| crystal | system | theory | largest Cl-W-N angle [degrees] |
|---|---|---|---|
| gaseous WCl5(NHMe2)⁺ | singlet, cation of: pentachloro(dimethylamine)tungsten | ωB97X-D3(BJ) | 175 |
| gaseous WCl5(NHMe)⁻ | doublet, anion of: pentachloro(methylamido)tungsten | ωB97X-D3(BJ) | 173 |
| gaseous WCl5(NH2)⁻ | doublet, anion of: amidopentachlorotungsten | ωB97X-D3(BJ) | 180 |